{"formula": "NbCoGa5", "sg": "P4/mmm", "xc": "r2SCAN", "mean interband ε2 from 800 to 2500 nm": 24}
{"formula": "TiVSi", "sg": "Pnma", "xc": "r2SCAN", "mean interband ε2 from 800 to 2500 nm": 34}